Simulation summary

RPBE at r2SCAN's lattice run on β-trisilicon tetranitride in P6_3/m, N-on-Si antisite, q = -2, point group C1 (remark: the defect has a further local mode, which wasn't calculated) finished: interatomic distance d_N–N from the defect N, averaged over 2 adjacent N atoms = 1.446 angstrom